Computed values

At the BEEF-vdW on rescaled rev-vdW-DF2 geometries level, the Si-terminated Mo3Si(110) surface with one Si atom at 3.2 Å depth replaced by Ta (remark: the same calculation in rev-vdW-DF2 missed its lab check on pure metals) shows a substitution energy (Ta taken from solid Ta, Si returned to solid Si) of 1.71 eV. At the PBEsol on HSE06 geometries level, P_Si-C_i in 4H-silicon carbide (space group #186) (4H polytype, charge 0, spin 1/2, on the hexagonal site of Si, about Cs symmetry, nucleus: Si with 5 C at 1.86 to 2.21 Å, 2.21 Å from the atom with the most spin, mean of 2 alike) (remark: the isotropic part lacks core polarization) shows an isotropic ²⁹Si hyperfine coupling a of -51.6 MHz and an axial ²⁹Si hyperfine coupling b (A∥ = a + 2b) of -2.65 MHz. At the ωB97M-V//ωB97X-D3(BJ) level, the gas-phase dissociation GaCl2(OPh)⁻ → GaCl(OPh) + Cl⁻ (remark: not checked against measurements) shows a dissociation energy at 0 K of 2.46 eV. At the PBEsol level, polar orthorhombic (Pca21) Hf0.5Zr0.5O2 with Ca on 3.12% of the cation sites and compensating vacancies on 1.56% of the O sites ((111) film at -3% biaxial strain, one quasi-random Zr16Hf15CaO63 cell, uniform polarization reversal through the tetragonal structure) (remark: not checked against measurements) shows a switching barrier of 32.9 meV per formula unit, an energy of the reversed state relative to the start, with the dopants left in place of 26.0 meV per formula unit and a spontaneous polarization (half the charge switched along c) of 52.0 μC/cm². At the PBE0-D3(BJ)/SMD//B3LYP-D4 level, the aqueous cleavage of the Si-Si bond of Si(OH)3-SiH3 (a cluster model of silicon) by F⁻ with NH4⁺ (3 further explicit waters, etchant at 1 mol/L, its parts already together, associative path) (remark: this method missed its lab check; the change with temperature is unreliable) shows a log10 of the Eyring rate per bond in s⁻¹ (80 °C, 1 mol/L of preassociated etchant) of 3.0. At the r²SCAN level, an O vacancy near the interface of SiO2 on GaN(1-100) (2.2 Å into the amorphous SiO2 from interface 2, at a site bonded to 2 Si) (remark: one site in one model; shallow levels aren't counted) shows a stable charge with the Fermi level at the VBM of GaN of 2 e and a stable charge with the Fermi level at the CBM of GaN of 0.00 e. According to ωB97M-V/SMD//B3LYP-D4, the first transition state in the aqueous oxidation of the Si-H bond of Si(OSiH3)3-H (a cluster model of silicon's native oxide) by peracetic acid (3 further explicit waters, etchant at 1 mol/L, multistep oxidation; at this point: Si-O forms and H transfer) has a Si-H Wiberg bond order (bond to the leaving group) of 0.81, an intrinsic atomic orbital charge on the central Si of 1.61 e, an intrinsic atomic orbital charge on the leaving H of -0.21 e and a Si-O Wiberg bond order (forming bond) of 0.33. At the r²SCAN level, a Zn atom (bonded to 3 O; to 4 O without the defect; 2.39 Å from the defect) at an O vacancy holding one H (charge -1; as H on metal; the missing O was bonded to 2 Ga and 1 Zn; nearest metals Ga at 1.8 Å, Ga at 1.9 Å, Zn at 2.4 Å, Zn at 3.1 Å and Zn at 3.3 Å) in amorphous InGaZnO4 of low density (5.24 g/cm³) (remark: not checked against measurements; a learned potential made the glass; metals trap two of the electrons, and in HSE06 such forms are almost never as stable as charge +1; without the cell's charged background, about 0.2 eV higher per unit of positive charge; with the core hole its sign may differ) shows an initial-state Zn 1s binding-energy shift (relative to its element's mean in the defect-free film) of 0.76 eV and an initial-state Zn 1s binding-energy shift (relative to the same atom without the defect) of 1.03 eV. According to HSE06 ΔSCF on r²SCAN+rVV10 geometries, an Al atom (bonded to F and 2 C, and to O of the surface) of intact adsorbed AlMe2F on surface-hydroxylated (0001) α-Al2O3 (areal density of bridging OH = 15.3 nm⁻²) (coverage 0.73 per nm²) (remark: not checked against measurements) has a core-level Al 2p3/2 binding-energy shift (relative to Al bonded to F and 2 C in gaseous AlMe2F) of -2.83 eV. According to ωB97M-V/SMD//B3LYP-D4, the aqueous cleavage of the Si-Sn bond of SiF3-SnH3 (a cluster model of SiGeSn) by HF (3 further explicit waters, etchant at 1 mol/L, associative path) (remark: this method missed its lab check) has a gas-phase electronic part of the Gibbs energy barrier at 25 °C of 52.2 kJ/mol, a continuum solvation part of the Gibbs energy barrier at 25 °C of -45.6 kJ/mol, a zero-point part of the Gibbs energy barrier at 25 °C of 2.8 kJ/mol, a thermal enthalpy part of the Gibbs energy barrier at 25 °C of 0.1 kJ/mol and an entropic (-TΔS) part of the Gibbs energy barrier at 25 °C of 50.1 kJ/mol. According to r²SCAN, an ordered alloy with B substituting for 1 of 8 Al atoms in aluminum nitride (AlN) (space group #186) (wurtzite structure, neutral Al7BN8 cell of symmetry P3m1, in tension along [0001], other stresses relaxed) has a strain energy (at 8.8% tensile strain) of 82.3 meV/atom. According to LAK on r²SCAN geometries, As-doped 4H-SiC (P6₃mc, 0.781% of Si sites substituted, 3.8×10²⁰ cm⁻³) (periodic array of neutral dopants, site beside 4 C (quasi-cubic), at the undoped r2SCAN lattice, site symmetry 3m, no spin-orbit coupling) (remark: the same calculation in HSE06 missed its lab check; another form is close in energy, and other methods may prefer it) has an optical effective mass (undoped host with as many electrons in rigid bands) of 0.422 m_e and a unscreened plasma energy (undoped host with as many electrons in rigid bands) of 1.11 eV. At the harmonic transition-state theory on optB88-vdW//rev-vdW-DF2 level, decomposition of adsorbed CH3OH to adsorbed CH3 and adsorbed OH on Mo(110) with 7.1 preadsorbed F atoms per nm² (1.12 nm² cell) (remark: the same calculation in rev-vdW-DF2 missed its lab check on clean surfaces' barriers; the layer rearranges into a higher form than its reference, and a lower one may exist; the barrier may be too high, as the path starts above the reactants' lowest state) shows a log10 of the backward rate constant in s⁻¹ (300 °C, per site at unit coverages) of -6.9. According to HSE06, S-site N in free-standing 1T-ZrS2 single layer (remark: such sites, shapes and spins missed their lab check) has a net spin moment (charge -1) of 0.0 μB, a distance from the N atom to its nearest neighbour, Zr (charge -1) of 2.04 Å and a Bader charge of the N atom (charge -1) of -1.60 e. At the scalar-relativistic r²SCAN level, the isolated neutral Mn–Nb diatomic system (lowest electronic state found, relative to the separate atoms) (remark: not checked against measurements) shows an interaction energy (1.2 Å apart) of 29.20 eV, an interaction energy (1.3 Å apart) of 14.88 eV, an interaction energy (1.4 Å apart) of 6.560 eV, an interaction energy (1.5 Å apart) of 2.009 eV, an interaction energy (1.6 Å apart) of -0.257 eV and an interaction energy (1.8 Å apart) of -1.825 eV. According to ωB97M-V/SMD//B3LYP-D4 with no outer waters, [Bi(SO4)(H2O)6]+ in water (capped trigonal prismatic, singlet, ligand bound by 1 sulfuryl O; ligand, in any protonation state: sulfate) has an intrinsic atomic orbital charge on Bi of 1.85 e, an intrinsic atomic orbital charge on the SO4 ligand of -1.54 e, a mean intrinsic atomic orbital charge per water ligand of 0.12 e and an intrinsic atomic orbital charge on the most positive H of 0.435 e.